Calculated properties

Formula & Case & Functional & Remark & Fragmentation energy at 0 K [eV] \\
\hline
gas-phase dissociation IrCp(CO)(CNMe)⁺ → IrCp(CNMe) + CO⁺ & CNMe: methyl isocyanide & ωB97M-V//ωB97X-D3(BJ) & not checked against measurements; a ground state's spin is unsure & 10.59 \\
gas-phase fragmentation of the CHClI⁻ anion to CClI⁻ and atomic hydrogen & - & ωB97M-V//ωB97X-D3(BJ) & not checked against measurements & 3.52 \\
the gas-phase dissociation MnH(CO)3⁺ → Mn(CO)3⁺ + H & - & ωB97M-V//ωB97X-D3(BJ) & not checked against measurements; a ground state's spin is unsure & 2.11 \\
reaction SnH$_{3}$(OH)⁺(g) → SnH$_{2}$(OH)⁺(g) + H(g) & - & ωB97M-V//ωB97X-D3(BJ) & not checked against measurements & 0.36 \\
gas-phase dissociation TaF5(py)⁻ → TaF4(py) + F⁻ & py: pyridine & ωB97M-V//ωB97X-D3(BJ) & not checked against measurements & 4.23 \\
the gas-phase dissociation SeHF⁺ → SeH⁺ + F & - & ωB97M-V//ωB97X-D3(BJ) & not checked against measurements & 3.23 \\
loss of Cl⁻ from gaseous AgCl(PH$_{3}$)⁻ to give Ag(PH$_{3}$) & - & ωB97M-V//ωB97X-D3(BJ) & not checked against measurements & 1.10 \\
gas-phase dissociation Mo(NtBu)2(NMe2)⁻ → Mo(NtBu)2 + NMe2⁻ & - & ωB97M-V//ωB97X-D3(BJ) & not checked against measurements; a ground state's spin is unsure & 4.38 \\
splitting of Ir(CO)$_{3}$(NO)⁺ in vacuum into neutral Ir(CO)$_{2}$(NO) and the CO cation & - & ωB97M-V//ωB97X-D3(BJ) & not checked against measurements; far from the other functionals & 7.65 \\
the gas-phase dissociation FeI2⁺ → FeI⁺ + I & - & ωB97M-V//ωB97X-D3(BJ) & not checked against measurements; includes a large, rough spin-orbit shift; unsure, as CCSD(T) disagrees; a ground state's spin is unsure & 1.39 \\
gas-phase dissociation Ir(C5Me5)(C2H4)⁻ → Ir(C2H4)⁻ + C5Me5 & - & ωB97M-V//ωB97X-D3(BJ) & not checked against measurements; a ground state's spin is unsure; spin-contaminated & 4.20 \\
splitting of WCl$_{3}$(NH$_{2}$)⁺ in vacuum into neutral WCl$_{3}$ and the NH$_{2}$ cation & - & ωB97M-V//ωB97X-D3(BJ) & not checked against measurements & 7.23 \\
gas-phase dissociation MgCl(OtBu)⁻ → Mg(OtBu)⁻ + Cl & - & ωB97M-V//ωB97X-D3(BJ) & not checked against measurements & 4.21 \\
gas-phase fragmentation of the BBrI⁻ anion to BBr⁻ and atomic iodine & - & ωB97M-V//ωB97X-D3(BJ) & not checked against measurements & 3.50 \\
gas-phase fragmentation of the RhF$_{2}$⁻ anion to RhF⁻ and atomic fluorine & - & ωB97M-V//ωB97X-D3(BJ) & not checked against measurements; a ground state's spin is unsure & 5.74 \\
loss of neutral Ti from gas-phase Ti(NH$_{2}$)⁺ to give NH$_{2}$⁺ & - & ωB97M-V//ωB97X-D3(BJ) & not checked against measurements; a ground state's spin is unsure & 8.22 \\